First-principles data

We ran r2SCAN+rVV10 on Br substituting for Sb in cubic Al4Sb3As [P-43m] (alloy with ordered site occupancies) and found that its nearest-neighbour Br–Al distance, charge state 0 is 2.49 Å and its displacement of Br from the lattice site in charge state 0 is 0.97 Å.